Crystal & Symmetry & System & Method & Remark & Result \\
\hline
H interstitial in amorphous In-Ga-O (In:Ga = 1:2) & - & Fermi level at the conduction band minimum, against ½H2 & HSE06 & a learned potential made the glass; not checked against measurements; some of its traps are shallow in r2SCAN, and may ionise in a larger cell & formation energy spread (1σ) over sites at charge -1 0.40 eV \\
gaseous SiMeCl & - & name: chloro(methyl)silicon & B2GP-PLYP-D3(BJ)//ωB97X-D3(BJ) & - & adiabatic EA 0.81 eV \\
pristine RuAl (110) facet & - & N atom (bonded to 2 Ru and Al of the surface) of reacted NF3 (split into N (on Al and Ru) and 3 × F (on Al and Ru)), coverage 1.00 per nm² & PBEsol ΔSCF on r²SCAN+rVV10 geometries & its lab check passed, but had no case like this; other products may be lower & binding energy of the N 1s photoemission line (zero at the Fermi level, calibrated using one measured line) 397.27 eV \\
AgBiO3 & R-3 & r2SCAN structure & HSE06 & its Fermi surface is small, so slight doping could change this greatly; this method found a gap on its coarse mesh, which may be false & Sharvin conductance per unit area through the (0001) plane 0.00435 ×10¹⁵ S/m²; Sharvin conductance per unit area through the (10$\bar{1}$0) plane 0.00432 ×10¹⁵ S/m²; Sharvin conductance per unit area through the (11$\bar{2}$0) plane 0.00431 ×10¹⁵ S/m²; Sharvin conductance per unit area through the (10$\bar{1}$1) plane 0.00437 ×10¹⁵ S/m² \\
clean monoclinic HfO$_{2}$($\bar{1}$11) & - & ordered monolayer of the alcohol C18H38O (R-OH → RO* + H*, R = octadecyl, H* on a surface anion), 4.58 molecules per nm², 2 per cell & r²SCAN+rVV10 on rev-vdW-DF2 geometries & this kind of calculation missed its lab check; such changes were mostly too negative; protons moved, so the layer isn't quite the equation's product & Φ$_{coated}$ − Φ$_{uncoated}$ (step in E$_{vac}$ at zero band bending) -1.80 eV \\
a single H adatom on bare tetragonal W2N(001), of the β-Mo2N type & - & - & transition-state theory on rev-vdW-DF2 & the same calculation in r2SCAN+rVV10 missed its lab check on barriers; the surface is metastable, as it has a lower form & per-path rate constant for hopping in the lowest-barrier direction at 25 °C 1.2e+08 s⁻¹; per-path rate constant for hopping in the lowest-barrier direction at 100 °C 1.2e+09 s⁻¹; per-path rate constant for hopping in the lowest-barrier direction at 250 °C 1.7e+10 s⁻¹; per-path rate constant for hopping in the lowest-barrier direction at 400 °C 7.9e+10 s⁻¹ \\
amorphous WO3 with 4.1 OH per nm² (a model of tungsten's native oxide) & - & reaction O-H* + HfCp(OMe)3 → O-Hf(C5H5)(OMe)2* + MeOH (HfCp(OMe)3 = (cyclopentadienyl)trimethoxohafnium), 1.46 nm² cell, gas at 10 Pa & transition-state theory on r²SCAN+rVV10 & this method missed its lab check on sticking probabilities; an upper limit; no saddle was found; one patch of a glass that a learned potential made & log10 of the reaction probability at 250 °C 0.0 \\
Cl substituting for Ti at the metastable form of the coincidence interface of C54 TiSi2(001) with N-terminated TiN(111) & - & substituting for Ti 2.3 Å from the interface plane, one solute atom per 1.38 nm², matched at 7:19 surface cells, rotated by 4.2°, TiN strained by -3.1% and -3.6%, with a the shortest axis and c the longest & r²SCAN & not checked against measurements; an idealized interface, with no sites tried inside the TiN; the clean interface may be only metastable; the solute relaxes over 1 Å off that site & solute binding energy relative to a substitutional site in bulk TiSi$_{2}$, negative if bound -2.64 eV \\
the (-101) surface of monoclinic (P21/c) Hf0.5Zr0.5O2 & - & bare, lowest termination found & r²SCAN+rVV10 & not checked against measurements & surface energy 1.74 J/m² \\
CH$_{4}$ on a (2×1)-O overlayer at threefold hollows on Mo(110), θ_O = 1/2 ML & - & coverage 0.89 per nm², intact & r²SCAN+rVV10 & - & min. nonbonded d(H···Mo), H in adsorbate, Mo in surface 3.17 Å; largest-magnitude change in C-H bond length on adsorption (signed) 0.005 Å \\
reaction H2* → 2 H* on Al/Ni-terminated NiAl(110) precovered with 12.8 Al per nm² & - & 0.94 nm² cell & rev-vdW-DF2 & this method missed its lab check on clean surfaces' barriers & E$_{TS}$ − E$_{IS}$, with the adsorbed reactant as initial state 0.97 eV; E$_{TS}$ − E(separately adsorbed products) 1.10 eV; E$_{a}$,app (from the gas-phase reactant) 0.92 eV; transition-state destabilization relative to the clean surface, both energies referenced to the gas (positive = less stable) 0.75 eV \\
indium gallium oxide (amorphous, 2 In per 1 Ga) & - & O atom (bonded to 3 In; 3.70 Å from the defect) at interstitial H (charge +1; as a hydroxyl; nearest metals Ga at 2.4 Å, In at 2.4 Å, Ga at 2.6 Å, Ga at 2.6 Å and In at 2.8 Å) & r²SCAN & not checked against measurements; a learned potential made the glass; includes a lasting rearrangement of the glass; without the cell's charged background, about 0.2 eV higher per unit of positive charge; with the core hole its sign may differ & initial-state chemical shift of the O 1s binding energy from its mean in the defect-free film 0.14 eV; initial-state O 1s core-level binding energy shift relative to the same atom in the defect-free structure 0.03 eV \\
silicon (001) (clean, 2x1 reconstruction) & - & band of the Si-H stretch of SiH bonded to three Si (one mode per cell) at the reacting site after the step SiH4(g) → SiH3* + H* (at the two atoms of one dimer (bare Si and bare Si)), 2.4 nm² cell & GGA-PBEsol & the product may have lower forms & mean internuclear distance r of the bonds taking part in the stretch 1.508 Å \\
low quartz (silica) & - & Zr interstitial defect, in the lowest form on its migration path & r²SCAN & not checked against measurements & trace of the relaxation volume tensor for q = +2, E$_{F}$ at the VBM 11.4 Å³; trace of the relaxation volume tensor for q = +2, E$_{F}$ at the CBM 41.3 Å³ \\
F on O's site in amorphous In-Ga-Zn oxide (In:Ga:Zn = 2:3:1) & - & at an O site originally bonded to Ga at 1.86 Å, Ga at 2.06 Å, In at 2.20 Å, In at 2.23 Å & HISS & a learned potential made the glass; not checked against measurements; one site in one model & reaction energy for filling the oxygen vacancy with ½F$_{2}$ (charge state 0 → +1, Fermi level at the CBM, negative if favorable) -4.23 eV; reaction energy for filling the oxygen vacancy with ½F$_{2}$ (charge state +2 → +1, Fermi level at the CBM, negative if favorable) -5.59 eV \\
amorphous Al2O3 with 7.2 OH per nm² & - & reaction O-H* + WCl5 → O-WCl4* + HCl at a full inhibitor layer of acetylacetone (enol) (bound by Hacac + OH* → C5H7O2* + H2O; 3.6 per nm²), less one molecule per cell,, 1.11 nm² cell, gas at 10 Pa & transition-state theory on r²SCAN+rVV10 & not checked against measurements; a product has no bond to the surface, and might desorb; a surface atom is drawn up, over an unknown barrier; from a constrained structure, not a true saddle; one patch of a glass that a learned potential made; the slab has a lower form; the top may be a constrained point on the way into the layer; with estimated vibrations & log10(k_−1/s⁻¹) for the reverse step at 400 °C 3.7 \\
nitrogen–platinum neutral-atom pair in isolation & - & lowest electronic state found, classical scattering by the repulsive part of the potential, by centre-of-mass energy & scalar-relativistic ωB97M-V & not checked against measurements & elastic momentum-transfer cross section Q$_{m}$ at 100 eV 2.70 Å²; elastic momentum-transfer cross section Q$_{m}$ at 300 eV 1.70 Å²; elastic momentum-transfer cross section Q$_{m}$ at 1000 eV 0.895 Å²; elastic momentum-transfer cross section Q$_{m}$ at 3000 eV 0.428 Å² \\
Ir vacancy in the (111) surface of fcc Ir & - & in a larger cell of 150 sites, ideal cut & RPBE & not checked against measurements & formation energy with respect to the bulk 1.64 eV \\
amorphous In-Ga-Zn-O (In:Ga:Zn = 1:3:6) & - & O atom (bonded to 1 In and 2 Ga at 1.88 to 2.13 Å), defect-free, quenched sample 1 & LAK on r²SCAN geometries & such values missed their lab check; a learned potential made the glass & ¹⁷O quadrupole coupling constant (C_Q) 4.96 MHz \\
(0001)-oriented wurtzite Al$_{0.67}$Sc$_{0.33}$N between shorted (111)-oriented platinum electrodes & - & 8 cation planes thick, ordered alloy with zigzag chains of the rarer cation, fcc Pt strained to fit the film, abrupt single-domain model, with Si in place of all the outermost cations at its top interface, polarized toward the top interface, at the interface that the polarization points away from & r²SCAN+rVV10 & not checked against measurements; an electrode reconstructed & interfacial N–Pt contact density (N in the film, Pt in the electrode) 10.9 per nm²; min. contact length (film N to electrode Pt) 2.09 Å; mean separation of film N and electrode Pt atoms in contact across the interface 2.12 Å; interfacial Sc–Pt contact density (Sc in the film, Pt in the electrode) 14.5 per nm²; min. contact length (film Sc to electrode Pt) 2.68 Å; mean separation of film Sc and electrode Pt atoms in contact across the interface 3.32 Å \\
Hf$_{0.5}$Zr$_{0.5}$O$_{2}$ (polar orthorhombic Pca2₁) doped with Al on 6.25% of the cation sublattice and charge-balanced by vacancies on 1.56% of O sites & - & stress-free, one quasi-random Hf15Zr15Al2O63 cell, uniform polarization reversal through the tetragonal structure & HSE06 on r²SCAN+rVV10 geometries & not checked against measurements; the tetragonal structure is distorted & activation barrier for ferroelectric switching 44.7 meV per formula unit \\
low-density non-crystalline InGaZnO$_{4}$ (mass density 4.75 g/cm³) & - & O vacancy holding one H (charge 0; as H on metal; the missing O was bonded to 2 Ga and 1 Zn; nearest metals Zn at 1.7 Å, Ga at 1.7 Å, Ga at 2.7 Å, Ga at 3.6 Å and In at 3.8 Å) & LAK on r²SCAN geometries & not checked against measurements; a learned potential made the glass; it may ionize in a larger cell; this form is never the stable one in HSE06 & standard deviation of the full EPR spectrum due to In, Ga and H hyperfine splittings 88.7 mT; root-mean-square width of the entire electron spin resonance spectrum arising from indium, gallium and hydrogen hyperfine interactions (neglecting the nucleus that broadens it most) 43.3 mT; PR_spin (fraction of cell, ≈170 atoms) 0.046 \\
clean W(110) & - & reaction C5H13O2Si* → C3H7* + C2H6O2Si* at a full inhibitor layer of trimethoxy(propyl)silane (bound by Si(nPr)(OMe)3 → SiC5H13O2* + CH2O* + ½ H2; 2.0 per nm²), 1.48 nm² cell & rev-vdW-DF2//r²SCAN+rVV10 & r2SCAN+rVV10 missed its lab check on layers' densities and losses; an unconfirmed saddle & ΔE‡ 1.29 eV \\
an As dangling bond (backed by one Al, one Ga and one In) near the interface of Al2O3 on As-terminated In0.5Ga0.5As(001) & - & 1.0 Å into the In0.5Ga0.5As from interface 2, the lower As-terminated (001) face of In0.5Ga0.5As against Al2O3, total charge 0, reaction: As• + NH3 → As-NH2 + H & HSE06 + transition-state theory with a kT/h prefactor & one path at one site in one model; the dangling bond's spin starts on another atom; the bonds that change differ from those named; the released atom ends up bonded, not free; not checked against measurements & log10 k$_{f}$ (k$_{f}$ in s⁻¹, ZPE-corrected) at 125 °C 2.0; log10 k$_{f}$ (k$_{f}$ in s⁻¹, ZPE-corrected) at 400 °C 6.7; log10 k$_{r}$ (s⁻¹, ZPE-corrected, T = 125 °C) -3.5; log10 k$_{r}$ (s⁻¹, ZPE-corrected, T = 400 °C) 3.4 \\
titanium disilicide (TiSi$_{2}$) & No. 70 & O interstitial defect, under 1 bar of O2, if no compound forms & r²SCAN & not checked against measurements; beyond the dilute limit, so only a formal value & log10 of the oxygen solubility (atoms per host atom) at 100 °C 9.3; log10 of the oxygen solubility (atoms per host atom) at 400 °C 3.1; log10 of the oxygen solubility (atoms per host atom) at 800 °C 0.4 \\
O vacancy with one H inside, in amorphous InGaO (cation ratio In:Ga = 1:1) & - & - & r²SCAN & a learned potential made the glass; not checked against measurements; leaves out levels buried in the valence band; some of its traps are shallow in r2SCAN, and may ionise in a larger cell & SD over sites of the filled KS defect level, q = -1 0.38 eV \\
the gas-phase reaction ZnCl(acac) → Zn(acac) + Cl & - & acac: acetylacetonato & ωB97M(2)//PBE0-D3(BJ) & - & BDE at 298 K 445.1 kJ mol⁻¹ \\
single Co adatom at an A step (with a square microfacet) of Cu(111) & - & - & transition-state theory on PBEsol with r²SCAN+rVV10's prefactor & the same calculation in r2SCAN+rVV10 missed its lab check on barriers; only a scale, as the barrier is under 3 kT & terrace diffusion hop rate per path at 25 °C 2.3e+11 s⁻¹; terrace diffusion hop rate per path at 100 °C 3.4e+11 s⁻¹; terrace diffusion hop rate per path at 250 °C 5.3e+11 s⁻¹; terrace diffusion hop rate per path at 400 °C 6.8e+11 s⁻¹ \\
the gas-phase dissociative electron attachment e⁻ + TiCpCl3 → TiCl3 + Cp⁻ & - & - & B2GP-PLYP-D3(BJ)//ωB97X-D3(BJ) & not checked against measurements & thermodynamic energy threshold E$_{thr}$ at 0 K 1.68 eV \\
gaseous AsH2(NH2)⁺ & - & doublet, cation of: aminoarsine & ωB97X-D3(BJ) & - & E$_{ZPE}$ 1.141 eV; harmonic wavenumber of the lowest-frequency vibration 408 cm⁻¹; highest harmonic frequency ω$_{max}$ 3639 cm⁻¹ \\
gaseous MoCl5(NMe3) & - & name: pentachloro(trimethylamine)molybdenum & ωB97M-V//ωB97X-D3(BJ) & not checked against measurements; far from the other functionals & vertical ionization energy 8.96 eV; adiabatic EA 4.16 eV; vertical electron detachment energy of the anion 4.35 eV \\
gaseous SiH(OMe)2 & - & name: hydridodimethoxosilicon & ωB97X-D3(BJ) & - & E$_{ZPE}$ 2.539 eV \\